* wurtzite AlN (P63mc), interstitial Al, net spin 1 μB at charge 0 and 0 μB at charge -1, in a metastable form at charge 0: r²SCAN (remark: this method missed its lab check) (0/-1) defect level above the top of the valence band 4.46 eV, (0/-1) defect level below the bottom of the conduction band 0.45 eV
* the reaction SiCl4* → SiCl3* + Cl* on Si-terminated NiSi2(111) precovered with 15.6 Ni per nm², 1.15 nm² cell: RPBE//rev-vdW-DF2 (remark: not checked against measurements) reaction energy at infinite separation of the adsorbed species -0.96 eV
* NH2 on Te's site in free-standing monolayer 2H-MoTe2: r2SCAN+rVV10 + spin-orbit coupling (remark: the same atoms are lower as another defect; such values missed their lab check) (0/-1) defect level above the top of the valence band 1.10 eV, (0/-1) defect level below the bottom of the conduction band -0.07 eV, (0/-1) charge transition level relative to the vacuum level -3.84 eV, (-1/-2) defect level above the top of the valence band 1.66 eV, (-1/-2) defect level below the bottom of the conduction band -0.62 eV, (-1/-2) charge transition level relative to the vacuum level -3.29 eV
* zircon-type ZrSiO4, gold interstitial defect: r²SCAN (remark: the guest may have taken a host atom's site) shortest Au–Si separation, defect charge -1 2.29 Å
* amorphous GaZnO_x (Ga/Zn = 1/2), Zn atom (bonded to 4 O; to 5 O without the defect; 3.34 Å from the defect) at interstitial H (charge -1; as H on metal; nearest metals Zn at 1.7 Å, Zn at 1.8 Å, Zn at 2.7 Å, Zn at 3.0 Å and Zn at 3.3 Å): HSE06 on r2SCAN geometries (remark: such values missed their lab check; a learned potential made the glass; usually not the lowest form at this charge; includes a lasting rearrangement of the glass) ⁶⁷Zn quadrupolar coupling constant C_Q 19.2 MHz
* tetragonal P42/nmc HfO2 with Be substituting 3.12% of the cation sites and charge-compensating vacancies on 1.56% of the O sites, Hf31BeO63 SQS supercell, one configuration, matched to the polar phase's (111) plane at 0% biaxial strain, own lowest-energy orientation: HSE06 on r2SCAN+rVV10 geometries (remark: not checked against measurements; the tetragonal cell is distorted, and is tetragonal only on average) theoretical energy band gap (counting any defect levels) 6.16 eV
* nitrogen on the oxygen site near the interface of SiO2 on polar-face Al0.25Ga0.75N, 1.1 Å into amorphous SiO2 from interface 1 (metal-polar Al0.25Ga0.75N(0001)/SiO2), site bonded to 1 Al and 1 Si: HSE (remark: one site in one model; this method missed its lab check; includes rebonding) vertical charge transition level above the Al0.25Ga0.75N VBM (charge 0 → -1) 4.03 eV, E_relax after vertical transition (0 → -1) 1.39 eV, vertical charge transition level above the Al0.25Ga0.75N VBM (charge -1 → 0) 1.25 eV, E_relax after vertical transition (-1 → 0) 1.39 eV, mass-weighted displacement ΔQ between charge states 0 and -1 10.0 amu^½ Å
* thermal ALD cycle Ti(C6H6)2 → purge → SiH4 → purge → H2 → purge for Ti5Si3 on the Si/Ti-terminated (0001) surface of Ti5Si3, doses: 10 Pa for 2 s then 100 Pa for 10 s then 100 Pa for 10 s, with 5 s purges: a mean-field microkinetic model on RPBE//rev-vdW-DF2 (worse than guessing on published processes) (remark: this model missed its lab check; growth from the precursor alone may be false; the model has no sink for the precursor's carbon, so any that stays limits growth; self-limited growth, with solid TiH2 favoured; growth that counts as self-limited may still rise with the dose) net areal density of Si atoms added per cycle at 200 °C 1.3 atoms/nm², net areal density of Ti atoms added per cycle at 200 °C 3.2 atoms/nm²
* GaAs(100)-(2×2), ending in As-S pairs, recoil ejection of S from the surface, kick along the outward normal to the S atom, which has 2 S-Ga and 1 S-As bonds to the surface and lies 0.35 Å below the highest atom, 1.28 nm² cell at 0 K: r2SCAN molecular dynamics (remark: not checked against measurements; from the kinematics of one elastic head-on hit from behind, so not a sputtering threshold) lowest helium ion kinetic energy that can impart the threshold recoil 17.9 eV, lowest neon ion kinetic energy that can impart the threshold recoil 7.45 eV, lowest argon ion kinetic energy that can impart the threshold recoil 7.15 eV, lowest krypton ion kinetic energy that can impart the threshold recoil 8.83 eV, lowest xenon ion kinetic energy that can impart the threshold recoil 11.2 eV, minimum electron kinetic energy needed to reach the recoil threshold 94.5 keV
* ordered Ge0.25Si0.75 (P-4m2), cerium incorporated on the silicon sublattice, ordered alloy, Wyckoff position 2g with 2 Si and 2 Ge neighbors at an average distance of 2.38 Å, chemical potentials of the pure elements: r2SCAN with HSE06 band edges (remark: not converged with the cell's size; not checked against measurements) formation energy for E_F in the middle of the band gap 2.16 eV, favored charge state for the Fermi level at the gap center 1 e
* Ga replacing Hf near the interface of an amorphous HfO2 layer on amorphous InGaZn4O7, distance to interface 1 = 1.0 Å, in a-HfO2, O coordination number 7: HSE (remark: one site in one model; a metastable level; the glass itself may hold the carrier; this method missed its lab check; includes rebonding) vertical defect level above the valence band edge of amorphous InGaZn4O7, charge state 0 to -1 2.27 eV, E_relax after vertical transition (0 → -1) 1.74 eV, mass-weighted displacement ΔQ between charge states 0 and -1 11.5 amu^½ Å
* Ru at the coincidence interface of Rh(111) with Ti(0001), most stable site, one solute atom per 1.00 nm², matched at 16:13 surface cells, rotated by 13.9°, Ti strained by 1.6% and 1.6%: r²SCAN (remark: an idealized interface, with no sites tried inside the Ti; a lower structure may exist) distance from the Ru solute to the nearest Rh atom 2.64 Å, net Bader charge of the Ru solute 0.21 e, magnetic moment of the Ru solute (Hirshfeld) 0.00 Bohr magnetons, Voronoi atomic volume of segregated Ru 13.8 Å³
* HfZrO4 (Pc), Al on Hf's site next to N on O's site, polar orthorhombic phase, Hf and Zr in alternate (001) planes, charge +3, spin 1/2, on the O site with 2 Hf and 1 Zr at a mean 2.11 Å, about C1 symmetry, nucleus: Hf with 7 O at 2.08 to 2.28 Å, 3.03 Å from the atom with the most spin: r2SCAN on HSE06 geometries (remark: the isotropic part lacks core polarization) isotropic component of the ¹⁷⁷Hf hyperfine tensor 4.37 MHz, dipolar ¹⁷⁷Hf hyperfine coupling constant T (A∥ = a_iso + 2T) 0.72 MHz
* one N2 molecule on free-standing graphene with a divacancy: HSE06-D3(BJ) on r2SCAN+rVV10 geometries (remark: r2SCAN+rVV10 missed its lab check on the few such cases measured; the molecule can also react with the sheet) physisorption binding energy E_b (negative for a bound state) -0.123 eV
* the reaction Al(N(CH3)2)2(EtCp)* → Al(N(CH3)2)(EtCp)* + N(CH3)2* on Al-terminated RuAl(100): rev-vdW-DF2 (remark: this method missed its lab check; an adsorbate's ring lies on the surface, and has nearly left its metal) activation energy (E_a) relative to the adsorbed reactant state 0.91 eV
* decomposition of SiCl4* to SiCl3* + Cl* over silicon-terminated NbSi2(10-12) with preadsorbed iodine (5.2 atoms/nm²), slab area 1.53 × 10⁻¹⁴ cm² per cell: RPBE//rev-vdW-DF2 (remark: the surface itself rearranges) saddle-point energy with respect to the gaseous reactant 2.35 eV, coverage-induced shift of the transition-state energy from its clean-surface value, both relative to the gas phase 1.37 eV